First-principles data

amorphous InGaZnO4 quenched at 3 K/ps, 13 O atoms (those within 4 Å of the defect) at an O vacancy (charge 0; the missing O was bonded to 1 Ga and 3 Zn; nearest metals Ga at 1.6 Å, Zn at 1.8 Å, Zn at 1.8 Å, Zn at 3.1 Å and Ga at 3.4 Å); r²SCAN (remark: not checked against measurements; a learned potential made the glass); average O 1s XPS binding-energy shift (initial-state approximation, referenced to the same atoms without the defect): 0.01 eV